Computed values

BaLaCuTe₃ (Pnma, no. 62)
functional: r2SCAN
formation energy from the elements: -1.5 eV/atom

mu-phase Ta₇Ni₆
functional: r2SCAN
shear modulus: 108 GPa
Young's modulus: 280 GPa

Cd₂Sn₂SbP₃ (C2, no. 5)
functional: HSE06
calculated smallest valence-to-conduction band separation at the same k-point: 0.75 eV
calculated band-gap energy (incl. SOC): 0.68 eV

Be₂SnSiAs₄ (I4̄, no. 82)
functional: G₀W₀@r²SCAN (with r²SCAN's spin-orbit coupling added)
calculated spin-orbit-corrected G0W0 minimum direct gap: 1.81 eV
calculated difference between the direct and fundamental band gaps (G0W0+SOC): 0.38 eV

Ag₁₆Hg₇TiSn₈Se₈S₂₄ (Cm, no. 8)
functional: r²SCAN+rVV10
shear modulus: 11 GPa
Young's modulus: 32 GPa

NaBi₅Ta₄O₁₈(111̄) slab (Cm, no. 8)
functional: r2SCAN
surface energy per unit area: 0.9 J/m^2

Sc₂S₃ (discandium trisulfide) (Fddd, no. 70), Ba_Sc center
functional: r²SCAN, against HSE06's band edges
acceptor ionization energy ΔEA from the valence band edge: 0.13 eV
distance of the deepest charge transition level from the closer band edge: 0.13 eV

CdIr₂O₆ (P3̄1m, no. 162)
functional: r2SCAN
calculated smallest valence-to-conduction band separation at the same k-point: 0.45 eV

VAl₁₀ (Fd3̄m, no. 227)
functional: r2SCAN
shear modulus: 49 GPa
Young's modulus: 126 GPa

Cu₂As (P4/nmm, no. 129)
functional: r2SCAN
shear modulus: 33 GPa
Young's modulus: 91 GPa

GaAl7N8 (Cm), Cd on Al's site
functional: the study of a defect (r²SCAN, along one configuration coordinate)
full width at half-maximum (FWHM) of the defect-related PL band at 300 K: 0.46 eV
Huang–Rhys parameter S of the defect center: 6.3

LiPt (P6̄m2, no. 187)
functional: r2SCAN
bulk modulus B0: 126 GPa

β-gallium sesquiselenide(010) slab
functional: r²SCAN+rVV10
CBM depth below vacuum (semi-local functional): 4.13 eV
IE (semilocal DFT): 5.57 eV

BaCd₂O₃ (Pmmn, no. 59)
functional: HSE06
V/N: 16 Å3/atom

NaTl (sodium thallide) (Fd3̄m, no. 227), (110) surface
functional: r2SCAN
electron work function: 3.2 eV

Sr₂₃MgHf₄O₃₂(011) slab (Amm2, no. 38)
functional: r2SCAN
surface energy per unit area: 0.7 J/m^2

CaIn₂Bi (P4/mmm, no. 123)
functional: r²SCAN+rVV10
shear modulus: 15 GPa
Young's modulus: 40 GPa

CO₂ (carbon dioxide) (Pa3̄, no. 205)
functional: r²SCAN+rVV10
formation energy from the elements: -1.4 eV/atom

MnSnTeO₆ (P321, no. 150)
functional: r2SCAN
mass density: 6.12 g cm⁻³
ΔE vs. competing phases: 72 meV/atom
cohesive energy of the solid: 4.45 eV/atom

Rb₃PSe₄(110) slab (I4̄3m, no. 217)
functional: band alignment in G0W0 (on r²SCAN's bands)
ionization energy (G0W0): 4.70 eV
depth of the G0W0 conduction band minimum below the vacuum level at the most stable surface: 0.94 eV

Mn2Sb2O7 (Fd-3m)
functional: r2SCAN
mass density: 5.91 g cm⁻³
ΔE vs. competing phases: 83 meV/atom
cohesive energy of the solid: 4.54 eV/atom

Cu2MnSiTe4 (I-42m)
functional: r²SCAN+rVV10
V/N: 27 Å3/atom

Y₂Se₃ (diyttrium triselenide) (Fddd, no. 70)
functional: a calculation of effective masses (r²SCAN on HSE06's structure, without spin-orbit coupling)
energy separation between the VBM and the opposite-spin valence band edge: 0.00 eV

Cu₄Mo₅O₁₇ (P1̄, no. 2), Nb_Mo center
functional: r²SCAN, against HSE06's band edges
distance of the deepest charge transition level from the closer band edge: 0.83 eV
dopant acceptor level above the VBM: 0.84 eV